formula & symmetry & method & remark & calculated band gap [eV] \\
\hline
orthorhombic intermetallic Pd$_3$Bi$_2$ & No. 72 & r²SCAN & - & 0.00 \\
tetragonal holmium rhodium germanide HoRh$_2$Ge$_2$ & No. 139 & r²SCAN & 4f levels left out & 0.00 \\